Simulation summary

CoCu₆ [R3̄m] was studied in MACE-MPA-0 (machine-learned potential) (remark: without LO-TO splitting), where its highest Γ-point phonon frequency equals 231 cm⁻¹. CrCo2Ir2ZnGa2 [P4mm] was studied in MACE-MPA-0 (machine-learned potential), where its Voigt–Reuss–Hill shear modulus equals 78.39 GPa, its E_VRH equals 207.2 GPa, its c11 equals 326.5 GPa, its c12 equals 95.80 GPa, its c13 equals 162.1 GPa and its c33 equals 249.8 GPa. EuOBr [P4/nmm] (+2.4% uniaxial strain along [001]) was studied in rev-vdW-DF2, where its mean transverse strain ε_trans equals -0.435 %. Co₄Cu₃ [I4/mmm] was studied in DFT (r2SCAN), where its ρ equals 9.050 g/cm³, its mean nearest-neighbor separation equals 2.466 Å, its lattice parameter a equals 2.508 Å, its lattice parameter c equals 24.88 Å and its ⟨d⟩ from the Cu site to its 12 NNs equals 2.529 Å. Within DFT (PBEsol), Cd₃Mg₃S₂Se₄ [P3m1] (under uniaxial strain of -3% in the [112̄0] direction, other dimensions fixed) is found to have an electron effective mass m* of 0.15 m_0. Sc₂Ag [I4/mmm] (same cell size and shape as Ti₂Ag) was studied in DFT (r2SCAN), where its theoretical band-gap energy equals 0.00 eV. Cs4CrSnBr12 [R-3m] was studied in MACE-MPA-0 (machine-learned potential), where its E_form equals -1.39 eV atom⁻¹. Ba2PtNiS6 [Fm-3m] (at 2 GPa) was studied in PBEsol+DMFT, where its theoretical band-gap energy equals 0.00 eV. V₃Ru₂ [P4/mmm] (ε_biax = +2% in the (110) plane) was studied in DFT (r2SCAN), where its lattice parameter a equals 2.979 Å, its lattice parameter c equals 15.31 Å, its ρ equals 8.685 g/cm³, its mean nearest-neighbor separation equals 2.547 Å, its shortest V–neighbor distance in the first coordination shell equals 2.532 Å and its longest center-to-vertex distance in the V coordination polyhedron equals 3.086 Å. Within DFT (PBEsol), BeCu₂F₄ [I4̄2m] (remark: doubtful: the gap is so narrow that the bands may be inverted) is found to have an electron effective mass m* of 0.72 m_0. Within r2SCAN+D3(BJ), WSTe [P6₃mc] is found to have an average volume per atom of 21.2 A^3/atom. La2Rh3Hg [R-3m] was studied in DFT (PBEsol), where its K0 equals 131 GPa. Within hybrid DFT (HSE06), Pb₄HgSe₅ [R3̄m] is found to have an E_form of -0.50 eV atom⁻¹. AgSnTlS3 [Cmcm] was studied in hybrid DFT (HSE06), where its strong-absorption onset (α = 10 μm⁻¹) equals 2.157 eV, its optical reflectivity at a wavelength of 589 nm equals 34.38 %, its n at 589 nm equals 3.789, its k (589 nm) equals 0.404, its n at 193 nm equals 1.557 and its k (193 nm) equals 1.931. Nb₄AlN₃ [P6₃/mmc] was studied in DFT (PBEsol), where its E_form equals -1.01 eV atom⁻¹. Ag3Cu3Pt [Cmcm] (+1% biaxial strain in the (100) plane, other dimensions held) was studied in EAM (force field), where its strain energy equals 1.895 meV per atom and its mean in-plane stress σ∥ (positive = tensile) equals 2.093 GPa.